DFT results

According to transition-state theory on r2SCAN+rVV10 (no better than guessing on published processes), the initial uptake of RuO4 after the inhibitor hexafluoroacetylacetone (enol) (100 Pa; a layer with a one-molecule gap in each cell wherever it stays) on bare Cu(111) vs. methylated amorphous SiO2 standing in for SiOCH, σ(Si-CH3) = 2.8 nm⁻², σ(OH) = 1.4 nm⁻² (precursor pressure of 10 Pa) (remark: this method missed its lab check on sticking probabilities; first steps on ideal surfaces, not a film's selectivity; one patch of a glass that a learned potential made; the slab may have a lower form; this approach missed its lab check on selectivity; uptake on Cu(111) may be too high; uptake on SiOCH may be too low) has a log10 uptake rate on Cu(111) minus log10 uptake rate on SiOCH at 150 °C of 13.2, a log10 uptake rate on Cu(111) minus log10 uptake rate on SiOCH at 250 °C of 11.5 and a log10 uptake rate on Cu(111) minus log10 uptake rate on SiOCH at 350 °C of 10.2.